Calculated properties

SnI3Br (space group Pmn21) by TM (remark: doubtful) -> harmonic mean of the directional hole effective masses 1.314 m₀